Computed values

Na5Ca3Sb2O10 (P1, triclinic) was studied in r2SCAN+U, where its shear modulus equals 50 GPa and its Young's modulus equals 124 GPa. Within a calculation of effective masses (r2SCAN on HSE06's structure, without spin-orbit coupling), ordered CdSe0.875S0.125 (F-43m, cubic) is found to have a holes' distance to the next band at their edge of 0.00 eV. Within r2SCAN, a Hf3Al2(212) slab (P42/mnm, tetragonal) is found to have a work function of 4.0 eV. BaAg2GeS4 (I222, orthorhombic) (non-spin-polarized) was studied in r2SCAN, where its formation energy equals -0.9 eV per atom.